{"formula": "monoclinic TiMo2WGe8", "sg": "#6", "xc": "PW91", "density of states within about 0.4 eV of the Fermi level [states/eV per atom]": 0.352}
{"formula": "α-LiAlO2", "case": "(11-20) slab, 8.4 Å film", "xc": "DFT (PBEsol)", "surface energy [J/m2]": 2.2}
{"formula": "rock-salt MgS", "sg": "Fm-3m", "case": "(001) surface, 12.9 Å film", "xc": "DFT (PBE)", "surface energy [J/m2]": 0.4}
{"formula": "PtSeTe", "sg": "P3m1", "case": "(11-20) surface, 3.9 Å film", "xc": "DFT (PBEsol)", "electron affinity [eV]": 4.1}